At the r2SCAN+rVV10 level, amorphous (Ga<sub>2</sub>O<sub>3</sub>)<sub>0.222</sub>(In<sub>2</sub>O<sub>3</sub>)<sub>0.167</sub>(SnO<sub>2</sub>)<sub>0.333</sub>(ZnO)<sub>0.278</sub> (remark: a learned potential made the glass; this method failed its lab check; its conductivities tend to be low) shows a Allen-Feldman thermal conductivity (100 K) of 0.448 W/(m K), a Allen-Feldman thermal conductivity (150 K) of 0.588 W/(m K), a Allen-Feldman thermal conductivity (200 K) of 0.684 W/(m K), a Allen-Feldman thermal conductivity (250 K) of 0.750 W/(m K), a Allen-Feldman thermal conductivity (400 K) of 0.852 W/(m K) and a Allen-Feldman thermal conductivity (500 K) of 0.883 W/(m K). According to r2SCAN+rVV10, amorphous As<sub>35</sub>Te<sub>60</sub>Se<sub>5</sub> (remark: a learned potential made the glass; this method failed its lab check; its conductivities tend to be low) has a Allen-Feldman thermal conductivity (600 K) of 0.133 W/(m K). At the r2SCAN+rVV10 level, amorphous Hf52Al32Zr16 oxide (remark: a learned potential made the glass; this method failed its lab check; its conductivities tend to be low) shows a Allen-Feldman thermal conductivity (600 K) of 1.04 W/(m K). At the r2SCAN+rVV10 level, amorphous Ta50Bi34Ti16 oxide (remark: a learned potential made the glass; this method failed its lab check; its conductivities tend to be low) shows a Allen-Feldman thermal conductivity (100 K) of 0.333 W/(m K), a Allen-Feldman thermal conductivity (150 K) of 0.454 W/(m K), a Allen-Feldman thermal conductivity (200 K) of 0.544 W/(m K), a Allen-Feldman thermal conductivity (250 K) of 0.609 W/(m K), a Allen-Feldman thermal conductivity (400 K) of 0.717 W/(m K) and a Allen-Feldman thermal conductivity (500 K) of 0.751 W/(m K). At the r2SCAN+rVV10 level, amorphous Ge<sub>35</sub>Te<sub>34</sub>S<sub>31</sub> (remark: a learned potential made the glass; this method failed its lab check; its conductivities tend to be low) shows a Allen-Feldman thermal conductivity (100 K) of 0.130 W/(m K), a Allen-Feldman thermal conductivity (150 K) of 0.139 W/(m K), a Allen-Feldman thermal conductivity (200 K) of 0.142 W/(m K), a Allen-Feldman thermal conductivity (250 K) of 0.144 W/(m K), a Allen-Feldman thermal conductivity (400 K) of 0.147 W/(m K) and a Allen-Feldman thermal conductivity (500 K) of 0.147 W/(m K). According to r2SCAN+rVV10, amorphous (Al<sub>2</sub>O<sub>3</sub>)<sub>0.353</sub>(SiO<sub>2</sub>)<sub>0.529</sub>(P<sub>2</sub>O<sub>5</sub>)<sub>0.118</sub> (remark: a learned potential made the glass; this method failed its lab check; its conductivities tend to be low) has a Allen-Feldman thermal conductivity (600 K) of 1.12 W/(m K). At the r2SCAN+rVV10 level, amorphous (ZrO<sub>2</sub>)<sub>0.454</sub>(HfO<sub>2</sub>)<sub>0.258</sub>(TiO<sub>2</sub>)<sub>0.258</sub>(Ta<sub>2</sub>O<sub>5</sub>)<sub>0.031</sub> (remark: a learned potential made the glass; this method failed its lab check; its conductivities tend to be low) shows a Allen-Feldman thermal conductivity (600 K) of 1.10 W/(m K). At the r2SCAN+rVV10 level, amorphous (La<sub>2</sub>O<sub>3</sub>)<sub>0.361</sub>(ZrO<sub>2</sub>)<sub>0.544</sub>(TeO<sub>2</sub>)<sub>0.095</sub> (remark: a learned potential made the glass; this method failed its lab check; its conductivities tend to be low) shows a Allen-Feldman thermal conductivity (600 K) of 0.840 W/(m K).